Computed values

When P6PtSr [C2/m, no. 12] is calculated with r2SCAN, the mean distance between the platinum site and the 4 closest atoms is 2.376 angstrom.